{"compound": "tetragonal Zr2CO", "space_group": "No. 123", "method": "PBEsol", "cell volume per atom [Å3/atom]": 12.2}
{"compound": "cubic Zn4SO3", "space_group": "No. 215", "system": "F dopant on an O site, 1 in 12", "method": "PBE", "theoretical width of the largest electronic gap close to EF [eV]": 0.440, "theoretical electronic gap between occupied and empty levels [eV]": 0.000}